cubic V6GeP [Pm-3, no. 200] by DFT-r2SCAN => elastic stiffness constant C11 368 GPa, elastic stiffness constant C12 132 GPa, elastic stiffness constant C44 102 GPa